Simulation summary

PBEsol+DMFT gives TaRuVN3 (space group P3) a largest long-lived d-shell local moment in the paramagnetic state of 0.262 Bohr magnetons, a largest instantaneous d-shell moment m<sub>inst</sub> of 1.695 Bohr magnetons and a quasiparticle mass renormalisation of 1.240.

PBEsol+DMFT predicts that RuPd2NiGe2 (space group P-4m2) has a largest long-lived d-shell local moment in the paramagnetic state of 0.216 Bohr magnetons, a largest instantaneous d-shell moment m<sub>inst</sub> of 1.458 Bohr magnetons and a quasiparticle mass renormalisation of 1.287.

PBEsol+DMFT gives tetragonal PtNiCoSc<sub>3</sub> (space group I4/mmm, no. 139) a largest long-lived d-shell local moment in the paramagnetic state of 0.347 Bohr magnetons, a largest instantaneous d-shell moment m<sub>inst</sub> of 1.443 Bohr magnetons and a quasiparticle mass renormalisation of 1.345.

PBEsol+DMFT gives cubic InNi<sub>4</sub>Zr (space group F-43m, no. 216) a largest long-lived d-shell local moment in the paramagnetic state of 0.089 Bohr magnetons, a largest instantaneous d-shell moment m<sub>inst</sub> of 1.021 Bohr magnetons and a quasiparticle mass renormalisation of 1.424.

PBEsol+DMFT gives tetragonal ZnTiHf (space group P4/nmm, no. 129) a largest long-lived d-shell local moment in the paramagnetic state of 0.176 Bohr magnetons, a largest instantaneous d-shell moment m<sub>inst</sub> of 1.700 Bohr magnetons and a quasiparticle mass renormalisation of 1.110.

PBEsol+DMFT predicts that TiTeHBr (space group R3m) has a largest long-lived d-shell local moment in the paramagnetic state of 0.055 Bohr magnetons and a largest instantaneous d-shell moment m<sub>inst</sub> of 1.549 Bohr magnetons.

PBEsol+DMFT predicts that cubic PtMn<sub>3</sub> (space group Pm-3m, no. 221) has a largest long-lived d-shell local moment in the paramagnetic state of 1.409 Bohr magnetons, a largest instantaneous d-shell moment m<sub>inst</sub> of 2.467 Bohr magnetons and a quasiparticle mass renormalisation of 3.068.

PBEsol+DMFT predicts that cubic PtMoHf<sub>2</sub> (space group Fm-3m, no. 225) has a largest long-lived d-shell local moment in the paramagnetic state of 0.057 Bohr magnetons, a largest instantaneous d-shell moment m<sub>inst</sub> of 1.641 Bohr magnetons and a quasiparticle mass renormalisation of 1.021.

PBEsol+DMFT gives W3TiSe4Te4 (space group Pmm2) a largest long-lived d-shell local moment in the paramagnetic state of 0.117 Bohr magnetons, a largest instantaneous d-shell moment m<sub>inst</sub> of 1.535 Bohr magnetons and a quasiparticle mass renormalisation of 1.038.

PBEsol+DMFT predicts that trigonal MnZn<sub>2</sub>I<sub>6</sub> (space group P-31m, no. 162) has a largest long-lived d-shell local moment in the paramagnetic state of 4.857 Bohr magnetons and a largest instantaneous d-shell moment m<sub>inst</sub> of 4.871 Bohr magnetons.

PBEsol+DMFT predicts that orthorhombic ordered PrMn<sub>2</sub>Si<sub>1.5</sub>Ge<sub>0.5</sub> (space group Amm2, no. 38) has a largest long-lived d-shell local moment in the paramagnetic state of 1.918 Bohr magnetons and a largest instantaneous d-shell moment m<sub>inst</sub> of 2.617 Bohr magnetons.

PBEsol+DMFT predicts that SbRh3 (space group Pm-3m) (-1.2% biaxial strain in the (001) plane) has a largest long-lived d-shell local moment in the paramagnetic state of 0.058 Bohr magnetons, a largest instantaneous d-shell moment m<sub>inst</sub> of 1.225 Bohr magnetons and a quasiparticle mass renormalisation of 1.161.